First-principles data

In2BAl5N8 (Cm, #8) by r²SCAN (remark: without LO-TO splitting) => top zone-centre optical mode 874 1/cm
AlIrVLi (F-43m, #216) by optB86b-vdW (remark: without LO-TO splitting) => top zone-centre optical mode 477 1/cm